Relaxed structures from a DFT study of an O vacancy near the interface of SiO2 on 4H-SiC(1-100)

They can include metastable forms and reference structures, such as a clean host or a free molecule. Learned potentials proposed many of the starting structures, and made any amorphous part.

A periodic cell (C160H8O137Si224, charge +1, net moment 1 μB), relaxed in HSE06:
529
Lattice="12.3112 10.0772 0 -12.3112 10.0772 0 -0.1149 0.7693 25.09" pbc="T T T"
Si -4.68 5.169 0.195
Si 4.532 5.279 0.185
C -4.54 7.075 0.207
C 7.77 7.071 0.212
C -7.699 7.193 0.167
C 4.613 7.192 0.167
H -9.271 10.028 0.189
H 3.044 10.027 0.187
Si -4.683 15.243 0.196
Si 4.532 15.356 0.181
Si 1.484 5.294 0.328
C 1.496 7.183 0.252
Si 1.484 15.371 0.327
C 1.496 17.261 0.255
Si -1.558 5.145 0.366
C -1.563 7.037 0.378
Si -1.558 15.222 0.368
C -1.564 17.114 0.382
Si 3.031 2.785 1.132
C -3.155 4.541 1.142
Si -9.248 7.761 1.141
Si -6.139 7.771 1.063
Si 3.063 7.761 1.14
Si 6.172 7.77 1.066
Si 3.032 12.863 1.127
C -3.155 14.618 1.143
C -6.232 14.654 1.063
C 6.08 14.654 1.06
Si -0.011 2.649 1.174
Si -3.121 2.696 1.242
C -0.006 4.535 1.188
C 3.039 4.678 1.197
Si -3.091 7.757 1.209
Si -0.025 7.759 1.194
Si 9.219 7.756 1.213
C -9.262 9.629 1.213
C -0.07 9.638 1.208
C 3.05 9.629 1.211
C -6.138 9.654 1.175
C -3.113 9.653 1.196
C 6.175 9.654 1.177
C 9.198 9.651 1.2
Si -0.011 12.725 1.171
Si -6.21 12.769 1.151
Si -3.121 12.773 1.241
Si 6.103 12.769 1.15
C -0.006 14.612 1.188
C 3.04 14.755 1.194
Si -0.026 17.837 1.196
C -0.071 19.715 1.213
C 1.534 2.087 2.043
Si -7.713 10.28 2.032
Si 4.599 10.28 2.032
C -7.756 12.179 2.014
C 1.536 12.164 2.039
C 4.556 12.179 2.011
C -1.563 2.08 2.087
Si -10.806 10.271 2.054
Si -4.641 10.267 2.1
Si -1.582 10.263 2.107
Si 1.506 10.27 2.051
Si 7.671 10.266 2.104
Si 10.728 10.263 2.111
C -4.673 12.163 2.079
C -1.563 12.157 2.083
C 7.638 12.162 2.081
Si -6.195 5.216 2.879
Si -3.126 5.211 2.923
Si 6.114 5.216 2.881
C -6.157 7.116 2.862
C 3.059 7.138 2.929
C 6.155 7.116 2.865
Si -3.128 15.288 2.924
C 3.059 17.214 2.93
Si -0.024 5.2 2.957
Si 3.049 5.251 2.957
C -3.098 7.107 2.958
C -0.02 7.1 2.953
Si -0.024 15.277 2.956
Si 3.051 15.327 2.955
C -3.098 17.184 2.963
C -0.021 17.177 2.956
Si -1.566 2.703 3.843
Si 1.517 2.706 3.822
C -4.663 4.593 3.808
C -1.58 4.59 3.825
C 4.589 4.6 3.813
Si -4.642 7.734 3.816
Si -1.558 7.73 3.842
Si 1.518 7.746 3.83
Si 7.669 7.734 3.82
Si -7.702 7.752 3.787
Si 4.609 7.751 3.789
C -10.807 9.633 3.833
C -7.712 9.64 3.813
C 1.505 9.634 3.83
C 4.6 9.64 3.813
Si -7.737 12.786 3.803
Si -4.656 12.782 3.834
Si -1.565 12.779 3.84
Si 1.519 12.782 3.819
Si 4.575 12.786 3.801
Si 7.656 12.782 3.836
C -4.664 14.671 3.809
C -1.58 14.667 3.824
C 1.516 14.672 3.848
C 4.591 14.677 3.81
Si -1.559 17.808 3.845
Si 1.517 17.823 3.83
C 1.516 4.595 3.85
C -4.638 9.622 3.855
C -1.57 9.619 3.862
C 7.673 9.622 3.86
C 10.74 9.619 3.867
Si -0.027 0.184 4.728
C -0.026 2.08 4.718
Si -9.259 10.261 4.702
Si -6.183 10.264 4.71
Si -3.103 10.257 4.736
Si -0.026 10.26 4.724
Si 3.052 10.26 4.702
Si 6.128 10.263 4.713
Si 9.207 10.258 4.741
C -9.264 12.156 4.705
C -6.196 12.157 4.694
C -3.108 12.155 4.72
C -0.025 12.157 4.713
C 3.049 12.156 4.702
C 6.115 12.156 4.695
C 9.204 12.155 4.726
Si -4.649 5.224 5.587
Si -1.572 5.223 5.599
Si 1.507 5.225 5.62
Si 4.59 5.226 5.586
C -7.711 7.122 5.578
C -4.64 7.116 5.593
C -1.562 7.113 5.615
C 1.514 7.119 5.614
C 4.601 7.122 5.578
C 7.671 7.116 5.6
Si -4.652 15.302 5.587
Si -1.573 15.3 5.598
Si 1.509 15.301 5.617
Si 4.593 15.303 5.583
C -1.562 17.19 5.621
C 1.513 17.196 5.616
Si -0.034 2.705 6.487
C -3.105 4.592 6.485
C -0.042 4.594 6.502
C 3.054 4.595 6.499
Si -6.173 7.744 6.47
Si -3.101 7.741 6.49
Si -0.028 7.739 6.504
Si 3.061 7.74 6.484
Si 6.134 7.744 6.476
C -9.263 9.629 6.484
C -6.178 9.631 6.481
C -3.096 9.629 6.505
C -0.028 9.628 6.5
C 3.049 9.629 6.482
C 6.133 9.631 6.486
C 9.215 9.629 6.513
Si -9.267 12.782 6.472
Si -6.186 12.78 6.457
Si -3.103 12.78 6.488
Si -0.033 12.78 6.48
Si 3.045 12.779 6.469
Si 6.126 12.779 6.459
Si 9.21 12.781 6.495
C -6.19 14.668 6.467
C -3.106 14.671 6.482
C -0.041 14.671 6.499
C 3.055 14.671 6.495
C 6.123 14.667 6.465
Si -3.101 17.82 6.495
Si -0.029 17.818 6.503
Si 3.061 17.819 6.481
C -0.029 19.704 6.506
Si -7.719 10.26 7.35
C -7.722 12.154 7.326
C 4.589 12.153 7.326
C -1.56 2.084 7.402
C 1.497 2.077 7.361
Si -10.803 10.262 7.373
Si -4.638 10.262 7.366
Si -1.558 10.262 7.392
Si 1.509 10.258 7.372
Si 4.59 10.258 7.354
Si 7.671 10.263 7.373
Si 10.752 10.265 7.398
C -4.647 12.155 7.35
C -1.56 12.162 7.391
C 1.498 12.154 7.355
C 7.664 12.155 7.356
C -6.163 7.115 8.239
C 6.145 7.116 8.248
Si -6.192 15.301 8.231
Si 6.126 15.3 8.228
Si -3.1 5.225 8.261
Si -0.05 5.223 8.282
Si 3.053 5.221 8.282
C -3.098 7.118 8.267
C -0.036 7.116 8.29
C 3.063 7.115 8.273
Si -3.108 15.301 8.256
Si -0.05 15.297 8.275
Si 3.06 15.296 8.274
C -3.098 17.195 8.28
C -0.036 17.191 8.3
C 3.063 17.191 8.276
Si 1.488 2.696 9.126
C -4.654 4.593 9.094
Si -7.68 7.734 9.132
Si -4.633 7.746 9.145
Si 4.621 7.731 9.143
C -7.713 9.616 9.116
C -4.629 9.631 9.138
C 4.596 9.615 9.122
C 7.68 9.632 9.147
Si -7.717 12.783 9.075
Si -4.65 12.782 9.113
Si 1.489 12.766 9.117
Si 4.595 12.779 9.074
Si 7.662 12.784 9.12
C -4.657 14.671 9.093
C 1.491 14.66 9.141
Si 1.517 17.824 9.142
Si -1.56 2.71 9.188
C -1.583 4.601 9.214
C 1.487 4.584 9.151
C 4.608 4.594 9.167
Si -1.579 7.744 9.181
Si 1.514 7.739 9.152
Si 7.671 7.749 9.153
C -10.808 9.625 9.161
C -1.553 9.635 9.172
C 1.503 9.628 9.154
C 10.758 9.631 9.186
Si -1.564 12.781 9.172
C -1.587 14.677 9.201
C 4.61 14.669 9.162
Si -1.578 17.827 9.179
C -9.258 12.123 9.908
C 3.053 12.124 9.908
Si -9.243 10.232 10
Si 3.06 10.224 10.007
Si -6.179 10.264 9.983
Si -3.095 10.27 10.036
Si 6.126 10.264 9.991
Si 9.212 10.274 10.046
C -6.202 12.146 9.951
C 6.107 12.146 9.957
C -3.117 12.154 10.011
C 9.195 12.154 10.021
C -0.013 2.087 10.115
Si -0.022 10.261 10.078
C -0.018 12.17 10.093
Si -0.02 20.342 10.081
Si -4.66 5.233 10.837
Si -4.671 15.308 10.836
Si 1.48 5.233 10.916
C -7.633 7.115 10.913
C -4.626 7.132 10.928
C 1.519 7.125 10.931
C 4.666 7.114 10.93
C 7.679 7.132 10.938
Si 1.499 15.299 10.894
C 1.535 17.187 10.949
Si 4.646 5.22 10.975
Si -1.594 5.255 11.018
C -1.598 7.149 10.99
Si -1.621 15.313 10.992
Si 4.658 15.299 10.964
C -1.606 17.205 11.028
Si -9.275 12.776 11.604
Si 3.036 12.776 11.601
C 3.032 4.585 11.737
C -6.17 9.679 11.749
Si -6.244 12.753 11.7
Si 6.064 12.756 11.707
C 3.036 14.672 11.734
Si -0.019 17.832 11.74
C -3.192 4.564 11.782
Si 3.109 7.696 11.773
Si -6.124 7.807 11.822
Si -0.029 7.759 11.807
Si 6.171 7.809 11.833
C -9.229 9.574 11.78
C 3.074 9.572 11.794
C -3.091 9.696 11.825
C 6.134 9.683 11.76
C 9.219 9.693 11.836
Si -3.11 12.754 11.779
Si 9.208 12.763 11.79
C -6.105 14.625 11.848
C -3.2 14.634 11.775
C 6.206 14.627 11.845
Si 3.146 17.792 11.761
Si -0.012 2.75 11.927
C -0.047 4.645 11.927
Si -3.135 7.819 11.865
C -0.016 9.627 11.88
Si -0.021 12.794 11.901
C -0.055 14.712 11.88
Si -3.158 17.9 11.883
C -0.015 19.677 11.911
Si -7.71 10.284 12.64
C 1.607 12.14 12.64
C -7.795 12.17 12.58
C -4.71 12.198 12.624
C 4.504 12.183 12.594
C 7.6 12.202 12.629
C 1.616 2.046 12.651
C -1.576 2.08 12.713
Si -10.724 10.22 12.691
Si 1.57 10.226 12.69
Si -4.661 10.333 12.658
Si 4.588 10.287 12.652
Si 7.643 10.338 12.666
C -1.581 12.161 12.702
Si -1.554 10.284 12.779
Si 10.75 10.289 12.797
O -3.621 4.945 13.133
O -3.614 15.019 13.125
O 3.281 6.922 13.223
O 3.337 17.036 13.214
O -0.074 7.099 13.306
Si 2.986 5.334 13.44
O -5.919 7.51 13.449
Si 3.005 15.458 13.414
O 6.392 7.513 13.46
O -3.338 7.57 13.495
Si -5.159 14.523 13.508
Si 7.151 14.526 13.507
Si 0.057 15.534 13.537
O -3.335 17.646 13.513
Si 0.08 5.505 13.615
H -1.643 2.469 13.738
H -1.647 12.544 13.729
O 2.125 2.516 13.931
O 2.085 12.669 13.91
O -4.992 12.913 13.862
O 7.312 12.915 13.866
H -7.678 9.828 14.043
H 4.631 9.839 14.057
Si -8.546 12.856 14.116
Si 3.733 12.883 14.117
O 1.535 15.518 14.115
O 1.563 5.244 14.182
O -10.562 9.688 14.211
O -4.7 9.732 14.172
O 1.731 9.745 14.226
O 7.614 9.735 14.18
O 4 4.402 14.31
Si -4.649 8.106 14.324
Si 7.657 8.111 14.339
O -1.503 9.824 14.348
O 3.942 14.512 14.333
O 10.818 9.808 14.361
O -5.718 5.119 14.827
O -0.918 5.087 14.81
O -5.674 15.201 14.841
O -0.932 15.31 14.774
O -8.112 12.165 15.481
O 4.161 12.191 15.481
O 2.787 7.764 15.744
Si 1.761 9.025 15.672
Si 1.776 19.069 15.667
O 2.802 17.809 15.751
O -4.645 7.837 15.915
O 7.667 7.846 15.93
Si -1.132 9.443 15.884
O 0.237 18.581 15.908
Si -1.115 19.496 15.895
O 0.232 8.564 15.965
Si -0.954 4.683 16.377
O 5.072 6.423 16.439
O -1.259 13.247 16.388
Si -0.962 14.835 16.356
Si 6.118 15.243 16.368
Si -6.206 15.252 16.365
O -1.268 3.096 16.457
O -7.217 6.42 16.474
O -2.353 8.716 16.618
O -2.343 18.777 16.622
O -0.809 10.764 16.733
Si -8.311 7.531 16.843
Si 3.989 7.544 16.825
O -10.029 10.089 16.751
O 2.288 10.119 16.755
O 11.57 10.7 16.776
Si -8.101 12.922 16.913
Si 4.198 12.937 16.919
O -6.813 13.871 16.944
O 5.494 13.871 16.95
O 2.972 3.862 17.102
O 0.473 4.93 17.134
O -2.153 5.453 17.113
O -7.684 9.033 17.087
O 4.628 9.042 17.077
O 2.969 13.97 17.105
O 0.475 15.066 17.093
O -2.181 15.568 17.086
O -4.845 5.256 17.194
Si -3.805 8.367 17.237
Si 8.511 8.376 17.249
O -4.882 15.373 17.231
Si -0.615 12.169 17.423
Si -0.587 2.037 17.471
O 0.957 2.432 17.723
Si -8.715 10.154 17.718
Si 3.601 10.163 17.716
O 0.93 12.559 17.674
Si 1.552 3.934 17.846
Si 1.538 14.052 17.826
O -8.123 11.649 17.919
O 4.186 11.664 17.92
Si -3.503 5.534 17.998
O -4.543 9.642 17.966
O 7.782 9.657 17.971
Si -3.521 15.63 18.004
O 3.267 7.124 18.215
O 3.263 17.194 18.227
O -3.643 7.142 18.319
O -3.639 17.235 18.339
O -1.262 2.124 18.925
O -1.279 12.262 18.884
O -3.449 4.374 19.143
O -3.443 14.455 19.13
O -9.116 9.607 19.188
O 3.211 9.612 19.187
O 1.824 4.345 19.38
O 1.791 14.454 19.363
Si -4.307 10.214 19.502
Si 8.009 10.22 19.514
Si -8.977 8.031 19.566
Si 3.341 8.033 19.557
O -2.739 9.797 19.634
O 9.578 9.803 19.647
O -4.435 11.877 19.775
O 7.879 11.878 19.791
O -7.503 7.786 20.163
O 4.814 7.781 20.157
Si -3.767 13.342 20.302
Si 8.548 13.343 20.316
O -0.615 8.182 20.359
O -0.619 18.264 20.366
Si -1.03 2.177 20.528
O 2.081 7.641 20.457
O -5.312 9.33 20.473
O 7.001 9.328 20.473
Si -1.036 12.266 20.49
O 2.075 17.713 20.466
Si -1.642 9.394 20.747
Si -1.646 19.472 20.767
Si 1.212 4.355 20.875
Si 1.198 14.443 20.868
O 0.196 3.105 21.002
O -0.783 10.75 21.006
O 0.192 13.185 20.98
O -2.406 2.817 21.077
O 0.406 5.758 21.053
Si 0.617 7.366 21.07
Si -6.208 8.082 21.078
Si 6.104 8.08 21.076
O 11.523 10.742 21.063
O -2.409 12.892 21.06
O 0.389 15.84 21.062
Si 0.61 17.447 21.08
O -5.382 6.693 21.252
O 6.931 6.692 21.254
O -4.53 14.276 21.425
O 7.783 14.277 21.437
O 2.421 14.239 21.946
O 2.431 4.153 21.956
O -2.617 8.994 21.963
O 9.678 8.984 21.969
Si -4.513 5.663 22.169
Si -4.515 15.735 22.169
O -3.075 6.445 22.355
O -3.076 16.512 22.362
O -6.823 8.359 22.539
O 5.485 8.357 22.536
O 0.635 7.905 22.58
O 0.629 17.988 22.587
Si -2.93 7.904 23.08
O -9.373 8.979 23.14
O 2.938 8.98 23.141
Si -2.937 17.972 23.087
Si 2.741 4.512 23.503
Si 2.737 14.593 23.496
Si -7.836 8.938 23.63
Si 4.476 8.937 23.63
O -4.992 5.478 23.72
Si 1.409 8.796 23.659
O -11.543 10.308 23.71
O 0.763 10.304 23.701
O -4.995 15.549 23.721
Si 1.41 18.877 23.664
O 4.09 5.421 23.768
O -7.342 10.499 23.76
O 4.972 10.498 23.761
O 4.087 15.501 23.763
O 1.458 5.423 23.922
O -4.301 8.246 23.927
O 8.004 8.24 23.931
O -1.816 10.95 23.913
O 10.496 10.947 23.919
O -4.661 10.981 23.882
O 7.652 10.977 23.884
O 1.455 15.503 23.92
H -1.623 5.499 24.046
H -1.622 15.576 24.048
O -1.658 8.117 24.066
O -1.664 18.192 24.069
Si -0.328 1.039 24.587
O 2.858 3.267 24.578
Si -0.328 11.115 24.582
Si -6.135 11.198 24.573
Si 6.178 11.196 24.574
Si -3.239 11.286 24.621
Si 9.073 11.284 24.625
O 2.857 13.348 24.572
O -0.092 2.654 24.788
O -0.091 12.731 24.785
O -6.349 12.804 24.765
O 5.966 12.802 24.765
O -3.228 12.905 24.832
O 9.085 12.903 24.835
